Within MACE-MPA-0 (machine-learned potential), Hg substituting for In in InBr [Cmcm] (1 in 12) (remark: doubtful: it relaxed to a cell whose proportions differ from the given one's by over 8%) is found to have a substitution energy E_sub of 0.6 eV.
Within GGA-PBEsol, V substituting for Ta in TaMoCo3Ni3 [Amm2] (1 in 4) is found to have a substitution energy E_sub of 0.5 eV.